DFT results

| formula | method | closest C(ads)–Ru(surf) contact [Å] | length of the C–C bond in the adsorbed state [Å] |
|---|---|---|---|
| C2 adsorbed on Ru(10-15) | rev-vdW-DF2 | 1.96 | 1.36 |